{"formula": "tetragonal AlMoW", "sg": "I4mm", "xc": "DFT-PBEsol", "stiffness matrix element C13 [GPa]": 154.5, "stiffness matrix element C33 [GPa]": 306.1, "stiffness matrix element C44 [GPa]": 92.37, "Drude ħω_p (rms average over x, y and z) [eV]": 4.826, "ab-plane unscreened plasma frequency [eV]": 4.384, "Drude ħω_p (c-axis component) [eV]": 5.607}
{"formula": "tetragonal Ag2AuZn", "sg": "I4/mmm", "xc": "DFT-PBEsol", "stiffness matrix element C13 [GPa]": 114.8, "stiffness matrix element C33 [GPa]": 157.0, "stiffness matrix element C44 [GPa]": 40.66, "Drude ħω_p (rms average over x, y and z) [eV]": 8.476, "ab-plane unscreened plasma frequency [eV]": 8.334, "Drude ħω_p (c-axis component) [eV]": 8.755}
{"formula": "rhombohedral NaPt2Se3", "sg": "R-3m", "xc": "DFT-PBEsol", "stiffness matrix element C13 [GPa]": 20.49, "stiffness matrix element C33 [GPa]": 34.27, "stiffness matrix element C44 [GPa]": 6.16, "Voigt-Reuss-Hill Poisson ratio ν_VRH": 0.324, "longitudinal sound velocity v_l (polycrystalline) [km s⁻¹]": 2.601, "transverse wave speed c_T in a polycrystalline solid [km s⁻¹]": 1.327}
{"formula": "tetragonal CoGeNiZn", "sg": "I-4m2", "xc": "DFT-PBEsol", "stiffness matrix element C13 [GPa]": 179.0, "stiffness matrix element C33 [GPa]": 210.6, "stiffness matrix element C44 [GPa]": 96.36, "Voigt-Reuss-Hill Poisson ratio ν_VRH": 0.365, "longitudinal sound velocity v_l (polycrystalline) [km s⁻¹]": 5.385, "transverse wave speed c_T in a polycrystalline solid [km s⁻¹]": 2.485}
{"formula": "In3GaAl2As6", "sg": "P-4m2", "xc": "DFT-PBEsol", "stiffness matrix element C13 [GPa]": 48.44, "stiffness matrix element C33 [GPa]": 90.77, "stiffness matrix element C44 [GPa]": 42.23, "Voigt-Reuss-Hill Poisson ratio ν_VRH": 0.280, "empirical Vickers hardness estimate [GPa]": 4.916, "longitudinal sound velocity v_l (polycrystalline) [km s⁻¹]": 4.606}
{"formula": "rhombohedral NbP2Zr", "sg": "R3m", "xc": "DFT-PBEsol", "stiffness matrix element C13 [GPa]": 144.3, "stiffness matrix element C33 [GPa]": 250.1, "stiffness matrix element C44 [GPa]": 120.2, "Drude ħω_p (rms average over x, y and z) [eV]": 4.099, "ab-plane unscreened plasma frequency [eV]": 3.893, "Drude ħω_p (c-axis component) [eV]": 4.482}
{"formula": "D022 niobium trialuminide", "xc": "DFT-PBEsol", "stiffness matrix element C13 [GPa]": 50.21, "stiffness matrix element C33 [GPa]": 285.6, "stiffness matrix element C44 [GPa]": 110.3, "Voigt-Reuss-Hill Poisson ratio ν_VRH": 0.175, "longitudinal sound velocity v_l (polycrystalline) [km s⁻¹]": 7.814, "transverse wave speed c_T in a polycrystalline solid [km s⁻¹]": 4.904}
{"formula": "tetragonal magnesium germanium nitride (MgGeN2)", "sg": "I-42d", "xc": "DFT-PBEsol", "stiffness matrix element C13 [GPa]": 135.5, "stiffness matrix element C33 [GPa]": 176.1, "stiffness matrix element C44 [GPa]": 134.7, "Voigt-Reuss-Hill Poisson ratio ν_VRH": 0.283, "longitudinal sound velocity v_l (polycrystalline) [km s⁻¹]": 7.692, "transverse wave speed c_T in a polycrystalline solid [km s⁻¹]": 4.230}
{"formula": "Li4BaP2", "sg": "R-3m", "xc": "DFT-PBEsol", "stiffness matrix element C13 [GPa]": 13.37, "stiffness matrix element C33 [GPa]": 97.21, "stiffness matrix element C44 [GPa]": 26.33, "Voigt-Reuss-Hill Poisson ratio ν_VRH": 0.188, "longitudinal sound velocity v_l (polycrystalline) [km s⁻¹]": 5.451, "transverse wave speed c_T in a polycrystalline solid [km s⁻¹]": 3.379}
{"formula": "TiCuAl2", "sg": "P4/mmm", "xc": "DFT (r2SCAN)", "stiffness matrix element C13 [GPa]": 88.07, "stiffness matrix element C33 [GPa]": 194.8, "stiffness matrix element C44 [GPa]": 105.3, "Voigt-Reuss-Hill Poisson ratio ν_VRH": 0.229, "longitudinal sound velocity v_l (polycrystalline) [km s⁻¹]": 7.073, "transverse wave speed c_T in a polycrystalline solid [km s⁻¹]": 4.191}
{"formula": "rhombohedral strontium zinc oxide (SrZnO2)", "sg": "R-3m", "xc": "DFT-PBEsol", "stiffness matrix element C13 [GPa]": 51.03, "stiffness matrix element C33 [GPa]": 189.4, "stiffness matrix element C44 [GPa]": 4.20, "Voigt-Reuss-Hill Poisson ratio ν_VRH": 0.395}
{"formula": "trigonal Ba2O2SeTeZn2", "sg": "P3m1", "xc": "DFT-PBEsol", "stiffness matrix element C13 [GPa]": 30.22, "stiffness matrix element C33 [GPa]": 71.73, "stiffness matrix element C44 [GPa]": 24.16, "Voigt-Reuss-Hill Poisson ratio ν_VRH": 0.299, "longitudinal sound velocity v_l (polycrystalline) [km s⁻¹]": 3.846, "transverse wave speed c_T in a polycrystalline solid [km s⁻¹]": 2.058}
{"formula": "hexagonal BaPd2", "sg": "P6/mmm", "xc": "DFT (LDA)", "stiffness matrix element C13 [GPa]": 42.61, "stiffness matrix element C33 [GPa]": 84.73, "stiffness matrix element C44 [GPa]": 22.75, "Voigt-Reuss-Hill Poisson ratio ν_VRH": 0.343, "longitudinal sound velocity v_l (polycrystalline) [km s⁻¹]": 3.716, "transverse wave speed c_T in a polycrystalline solid [km s⁻¹]": 1.816}
{"formula": "hexagonal CNNbV", "sg": "P-6m2", "xc": "DFT-PBEsol", "stiffness matrix element C13 [GPa]": 223.5, "stiffness matrix element C33 [GPa]": 624.2, "stiffness matrix element C44 [GPa]": 213.5, "maximum local spin moment [μB]": 0.361, "Voigt-Reuss-Hill Poisson ratio ν_VRH": 0.241, "longitudinal sound velocity v_l (polycrystalline) [km s⁻¹]": 8.951}
{"formula": "WC-type molybdenum mononitride", "sg": "P-6m2", "xc": "DFT (r2SCAN)", "stiffness matrix element C13 [GPa]": 238.1, "stiffness matrix element C33 [GPa]": 754.8, "stiffness matrix element C44 [GPa]": 128.1, "Voigt-Reuss-Hill Poisson ratio ν_VRH": 0.290, "longitudinal sound velocity v_l (polycrystalline) [km s⁻¹]": 8.225, "transverse wave speed c_T in a polycrystalline solid [km s⁻¹]": 4.476}
{"formula": "rhombohedral AuBrCa2O2", "sg": "R-3m", "xc": "hybrid DFT (HSE06)", "stiffness matrix element C13 [GPa]": 33.51, "stiffness matrix element C33 [GPa]": 112.7, "stiffness matrix element C44 [GPa]": 17.52, "Voigt-Reuss-Hill Poisson ratio ν_VRH": 0.323, "longitudinal sound velocity v_l (polycrystalline) [km s⁻¹]": 4.138, "transverse wave speed c_T in a polycrystalline solid [km s⁻¹]": 2.118}
{"formula": "trigonal As2KNaZn2", "sg": "P-3m1", "xc": "DFT-PBEsol", "stiffness matrix element C13 [GPa]": 11.53, "stiffness matrix element C33 [GPa]": 38.27, "stiffness matrix element C44 [GPa]": 15.78, "Voigt-Reuss-Hill Poisson ratio ν_VRH": 0.222, "longitudinal sound velocity v_l (polycrystalline) [km s⁻¹]": 4.222, "transverse wave speed c_T in a polycrystalline solid [km s⁻¹]": 2.523}
{"formula": "rhombohedral MgSrTe2", "sg": "R-3m", "xc": "DFT-PBEsol", "stiffness matrix element C13 [GPa]": 28.85, "stiffness matrix element C33 [GPa]": 71.86, "stiffness matrix element C44 [GPa]": 26.91, "Voigt-Reuss-Hill Poisson ratio ν_VRH": 0.270, "longitudinal sound velocity v_l (polycrystalline) [km s⁻¹]": 3.830, "transverse wave speed c_T in a polycrystalline solid [km s⁻¹]": 2.151}
{"formula": "rhombohedral Al6O12Te", "sg": "R-3", "xc": "HSEsol", "stiffness matrix element C13 [GPa]": 174.5, "stiffness matrix element C33 [GPa]": 375.6, "stiffness matrix element C44 [GPa]": 162.0, "Voigt-Reuss-Hill Poisson ratio ν_VRH": 0.276, "longitudinal sound velocity v_l (polycrystalline) [km s⁻¹]": 9.400, "transverse wave speed c_T in a polycrystalline solid [km s⁻¹]": 5.229}
{"formula": "InGa3Al4As8", "sg": "R3m", "xc": "DFT (r2SCAN)", "stiffness matrix element C13 [GPa]": 34.85, "stiffness matrix element C33 [GPa]": 147.7, "stiffness matrix element C44 [GPa]": 37.65, "Voigt-Reuss-Hill Poisson ratio ν_VRH": 0.250, "empirical Vickers hardness estimate [GPa]": 6.488, "longitudinal sound velocity v_l (polycrystalline) [km s⁻¹]": 5.322}
{"formula": "Y3CoNi2", "sg": "P4/mmm", "xc": "DFT-PBEsol", "stiffness matrix element C13 [GPa]": 66.04, "stiffness matrix element C33 [GPa]": 153.1, "stiffness matrix element C44 [GPa]": 36.25, "maximum local spin moment [μB]": 0.647, "Voigt-Reuss-Hill Poisson ratio ν_VRH": 0.317, "longitudinal sound velocity v_l (polycrystalline) [km s⁻¹]": 4.675}
{"formula": "tetragonal As2Ga4InP3", "sg": "I-4m2", "xc": "DFT (LDA)", "stiffness matrix element C13 [GPa]": 57.63, "stiffness matrix element C33 [GPa]": 124.2, "stiffness matrix element C44 [GPa]": 56.16, "Voigt-Reuss-Hill Poisson ratio ν_VRH": 0.258, "empirical Vickers hardness estimate [GPa]": 6.886, "longitudinal sound velocity v_l (polycrystalline) [km s⁻¹]": 5.354}
{"formula": "CaInO6I", "sg": "P312", "xc": "DFT-PBEsol", "stiffness matrix element C13 [GPa]": 50.50, "stiffness matrix element C33 [GPa]": 101.2, "stiffness matrix element C44 [GPa]": 38.65, "Voigt-Reuss-Hill Poisson ratio ν_VRH": 0.296, "longitudinal sound velocity v_l (polycrystalline) [km s⁻¹]": 5.475, "transverse wave speed c_T in a polycrystalline solid [km s⁻¹]": 2.945}
{"formula": "Ca4PBiO", "sg": "I4mm", "xc": "DFT-PBEsol", "stiffness matrix element C13 [GPa]": 25.48, "stiffness matrix element C33 [GPa]": 92.04, "stiffness matrix element C44 [GPa]": 32.63, "Voigt-Reuss-Hill Poisson ratio ν_VRH": 0.218, "longitudinal sound velocity v_l (polycrystalline) [km s⁻¹]": 4.952, "transverse wave speed c_T in a polycrystalline solid [km s⁻¹]": 2.973}